| crystal | symmetry | system | functional | remark | core-level O 1s binding-energy shift (relative to the same site in the perfect crystal) [eV] | core-level O 1s binding-energy shift (relative to the mean over O's sites in the perfect crystal) [eV] |
|---|---|---|---|---|---|---|
| InGaZnO4 | P2/m | Al_Ga–Mg_Zn pair, Ga and Zn ordered in rows, charge 0, atom: O with 1 Al at 1.80 Å, 1 Mg at 1.97 Å, 1 Zn at 1.98 Å and 1 Ga at 2.19 Å, 1.8 Å from the defect | PBEsol ΔSCF on r²SCAN geometries | such values missed their lab check | -0.20 | -0.10 |